First-principles data

niobium diboride in P6/mmm, No. 191, hydrogen trapped by the niobium vacancy
functional: r2SCAN
remark: not checked against measurements; the real crystal is probably full of vacancies, unlike this ideal one
log10 of the vacancies per host atom needed to trap half of the H (100 °C): -16.0
log10 of the vacancies per host atom needed to trap half of the H (400 °C): -9.4
log10 of the vacancies per host atom needed to trap half of the H (800 °C): -6.3